Simulation summary

| crystal | space group | case | functional | remark | isotropic hfcc a(³¹P) [MHz] | ³¹P anisotropic hyperfine coupling constant b (A∥ = a + 2b) [MHz] |
|---|---|---|---|---|---|---|
| zinc-blende GaP | F-43m | Ga on P's site, charge +1, spin 3/2, about Td symmetry, nucleus: P with 4 Ga at 2.34 to 2.37 Å, 3.88 Å from the atom with the most spin, mean of 12 alike | r2SCAN on HSE06 geometries | the ground state is unsure; the isotropic part lacks core polarization | 21.6 | 7.21 |
| zinc-blende InP | F-43m | As on In's site, charge +1, spin 1/2, about Td symmetry, nucleus: P with 4 In at 2.56 to 2.57 Å, 4.23 Å from the atom with the most spin, mean of 12 alike | DFT-HSE06 | the isotropic part lacks core polarization | 20.5 | 3.40 |
| HfSiO4 | No. 141 | Al–P complex (AlSi–PSi), charge +1, spin 1/2, about Cs symmetry, nucleus: P with 4 O at 1.54 Å, part of the defect, 5.23 Å from the atom with the most spin | DFT-HSE06 | the isotropic part lacks core polarization | -0.04 | 0.21 |
| 4H-SiC | - | P–P complex (PC–PSi), 4H polytype, charge +1, spin 1/2, on the hexagonal site of C and the quasi-cubic site of Si, about Cs symmetry, nucleus: P with 3 C at 1.79 to 1.80 Å and 1 P at 2.20 Å, part of the defect and with the most spin | PBEsol on HSE06 geometries | this charge is never the stable one; the isotropic part lacks core polarization; in a test radical the isotropic part was over 25% off the all-electron value | 82.1 | 73.8 |
| zircon (ZrSiO4) | - | N–P complex (NO–PSi), charge +1, spin 1/2, about Cs symmetry, nucleus: P with 3 O at 1.54 Å and 1 N at 1.63 Å, part of the defect, 1.63 Å from the atom with the most spin | r2SCAN on HSE06 geometries | the isotropic part lacks core polarization | -82.9 | -2.01 |